Calculated properties

According to r2SCAN+rVV10, an I atom (bonded to 2 Zn of the surface) of reacted SiH2I2 (split into H2ISi (on O and Zn) and I (on Zn)) on bare wurtzite ZnO(10-10) (coverage 0.75 per nm²) (remark: other products may be lower) has a min. I-Zn bond length (to surface) of 2.59 Å, a length of the longest bond from iodine to surface zinc of 2.82 Å and a vertical position with respect to the top non-H surface atom prior to adsorption of 2.2 Å.